formula & case & theory & remark & result \\
\hline
the reaction MoO2F2* → MoOF2* + O* on Mo(110) precovered with 10.7 H per nm² & 1.12 nm² cell & harmonic transition-state theory on rev-vdW-DF2 & this method missed its lab check on clean surfaces' barriers; only an estimate, as no saddle converged; may be too fast, as any rise to the separated fragments isn't counted & log10 of the forward rate constant in s⁻¹ (200 °C) 8.6; log10 of the forward rate constant in s⁻¹ (300 °C) 9.4; log10 of the forward rate constant in s⁻¹ (400 °C) 9.9; log10 of the reaction probability per collision from the gas (300 °C, if the layer doesn't block it) 0.0 \\
the reaction Ru(PhEt)(chd)* → Ru(cyclo[C(CHCH3)CHCHCHCHCH])(chd)* + H* on Ru(0001) precovered with 10.1 H per nm² & 1.59 nm² cell, PhEt: ethylbenzene, chd: 1,3-cyclohexadiene & harmonic transition-state theory on rev-vdW-DF2 & this method missed its lab check on clean surfaces' barriers; the search may have missed a lower arrangement of the layer; may be too fast, as any rise to the separated fragments isn't counted & log10 of the forward rate constant in s⁻¹ (200 °C) 10.7; log10 of the forward rate constant in s⁻¹ (300 °C) 11.1; log10 of the forward rate constant in s⁻¹ (400 °C) 11.4 \\
reaction Rh(acac)3* → Rh(CH3C(O)CHC(CH2)O)(acac)2* + H* on Rh(111) precovered with 15.9 Si per nm² & 1.57 nm² cell, acac: acetylacetonate & harmonic transition-state theory on optB88-vdW//rev-vdW-DF2 & the same calculation in rev-vdW-DF2 missed its lab check on clean surfaces' barriers & log10 of the forward rate constant in s⁻¹ (200 °C) -4.1; log10 of the forward rate constant in s⁻¹ (300 °C) -1.3; log10 of the forward rate constant in s⁻¹ (400 °C) 0.6; log10 of the backward rate constant in s⁻¹ (300 °C, per site at unit coverages) -10.6; log10 of the reaction probability per collision from the gas (300 °C) -13.2 \\